{"formula": "monoclinic LiN3 (lithium azide)", "sg": "C2/m, No. 12", "case": "O_{N} defect, Wyckoff site 4i, x = 0.38, y = 0, z = 0.26", "xc": "DD-RSH-CAM", "transition level above valence band (-2/-3) [eV]": 6.99, "transition level below conduction band (-2/-3) [eV]": 0.04}